DFT results

* film of LaCu2(10-11) on La2O2Te(101): r2SCAN+rVV10 (remark: this method failed a lab check: work of separation) work of interfacial separation 1.22 J/m2
* Re on CdTe(001): r2SCAN with HSE06 band edges (remark: this method failed a lab check: a barrier's change between two contacts on one III–V crystal; this method failed a lab check: a barrier's change between two nitrides or other such compounds on Si or Ge) barrier height Φ_Bn 0.69 eV, barrier height Φ_Bp 0.55 eV
* VSi2 on Si(110), with segregated Sr: r2SCAN with HSE06 band edges (remark: this method failed its lab check) barrier height Φ_Bn 0.31 eV, barrier height Φ_Bp 0.81 eV
* GaSb/In0.125Al0.875As0.125Sb0.875 on GaSb(110): HSE06 with spin–orbit coupling conduction-band offset (In0.125Al0.875As0.125Sb0.875 minus GaSb) 0.402 eV, valence-band offset (GaSb minus In0.125Al0.875As0.125Sb0.875) 0.406 eV, calculated E_g(GaSb) 0.593 eV, calculated E_g(In0.125Al0.875As0.125Sb0.875) 1.401 eV
* Hf impurity at the Ni site of the NiSi(100)/Si(111) heterointerface, 1.3×10¹⁴ atoms/cm²: r²SCAN (remark: another sort of site lies lower; the contact is strongly strained; an idealized interface; this method failed its lab check) dopant energy at the interface relative to that in bulk NiSi -1.06 eV
* PtSe2/HfS2 van der Waals heterostructure: r2SCAN+rVV10 with HSE06 band edges (remark: this method failed a lab check: barrier for holes) valence-band offset (HfS2 minus PtSe2) -0.984 eV
* film of TiC(100) on LiRhO2(0001): r2SCAN+rVV10 with HSE06 band edges (remark: this method failed a lab check: a barrier's change between two metals on one substrate) barrier height Φ_Bn 2.22 eV, barrier height Φ_Bp 1.16 eV
* 3C-SiC/a-ZrO1.71N0.19 interface: r²SCAN (remark: a learned potential made the glass; this method failed its lab check) dielectric layer mass density 5.186 g cm⁻³, ion-clamped dielectric constant of the insulator 4.748